[band alignment (HSE06, as a correction to r2SCAN)] CaGeO3 (C2/c), (10-1) surface: E_CBM − E_CBM(GaN) at the HSE06 level = -0.27 eV, HSE06 valence band offset (hole barrier) from GaN = 2.22 eV, limiting energy barrier from GaN at the lowest-energy facet with the HSE06 hybrid functional = -0.27 eV
[band alignment (HSE06, as a correction to r2SCAN)] Ruddlesden-Popper barium orthostannate (I4/mmm, No. 139), (001) surface plane: E_CBM − E_CBM(GaN) at the HSE06 level = 2.82 eV, HSE06 valence band offset (hole barrier) from GaN = -1.66 eV, limiting energy barrier from GaN at the lowest-energy facet with the HSE06 hybrid functional = -1.66 eV
[band alignment (HSE06, as a correction to r2SCAN)] monoclinic perovskite bismuth scandate, (111) surface plane: E_CBM − E_CBM(GaN) at the HSE06 level = 1.17 eV, HSE06 valence band offset (hole barrier) from GaN = -0.37 eV, limiting energy barrier from GaN at the lowest-energy facet with the HSE06 hybrid functional = -0.37 eV
[band alignment (HSE06, as a correction to r2SCAN)] CaO4Y2 (Pnma, No. 62), (001) surface plane, against: GaN: E_CBM − E_CBM(GaN) at the HSE06 level = 1.72 eV, HSE06 valence band offset (hole barrier) from GaN = 0.40 eV, limiting energy barrier from GaN at the lowest-energy facet with the HSE06 hybrid functional = 0.40 eV
[band alignment (HSE06, as a correction to r2SCAN)] double perovskite lanthanum magnesium titanate, (010) surface plane: E_CBM − E_CBM(GaN) at the HSE06 level = 1.01 eV, HSE06 valence band offset (hole barrier) from GaN = 0.80 eV, limiting energy barrier from GaN at the lowest-energy facet with the HSE06 hybrid functional = 0.80 eV